Simulation summary

A15 Nb3Ge (#223), neutral hydrogen at an interstitial site (H_i), Ge-rich case, periodic cell with 32 atoms by PET-OMat-S (machine-learned potential) -> formation energy -0.20 eV
ordered Ge0.75Sn0.25(11-20) (#156), 4.2 Å slab, dangling bonds saturated with H by WC (remark: doubtful: it includes the strain energy of another functional's geometry) -> surface energy relative to the bulk and H2 molecules 0.241 J/m²
CaK2C2O6 (#12) by r2SCAN -> lattice constant a 9.345 Å, lattice constant b 5.396 Å, lattice constant c 6.751 Å
antifluorite Rb2O by HSE06@PBE -> computed band gap 2.96 eV
zincblende BN(110), 10.2 Å thick film by PBEsol -> electron affinity 4.28 eV [observed: BN (cubic, F-43m): electron affinity = -0.3 eV]
SnGeSe4 (C2/m), sheet, 2 layers by HSEsol -> computed smallest direct gap 0.841 eV
ordered NbS1.5Te0.5 (#31), neutral niobium vacancy (V_Nb) (5-fold site), 24-atom cell, μ_i = μ_i(pure element) by PET-OMat-S (machine-learned potential) (remark: doubtful: it includes the strain energy of another functional's geometry) -> formation energy 4.07 eV
wurtzite AlN (#186), carbon substitutional on nitrogen (C_N), x_C = 4.17% by PBEsol -> net spin moment of the cell 1 μB, largest spin moment on one atom 0.324 μB
rubidium thallium oxide (RbTlO) (#129), (100) surface, 7.6 Å thick film by HSE06@PBE -> computed band gap 1.35 eV
chromium tantalum oxide (CrTaO4) (#109), (110) surface, 4.7 Å thick film by PBE -> magnetic moment 0.50 μB/atom
Heusler MnRh2Ge (Fm-3m) by PBEsol -> volume 13.5 Å³/atom
lanthanum aluminum gallium oxide (La2AlGaO6) (#148) by PBEsol -> highest zone-centre vibration of the computed cell 729.1 cm⁻¹